Simulation summary

| formula | system | method | remark | ¹⁷O NMR quadrupolar coupling parameter C_Q [MHz] |
|---|---|---|---|---|
| a-InGaZnO4 | O atom (bonded to 2 In, 1 Ga and 1 Zn at 1.86 to 2.27 Å), no defects, quench #1 | LAK on r²SCAN geometries | such values missed their lab check; a learned potential made the glass | 1.73 |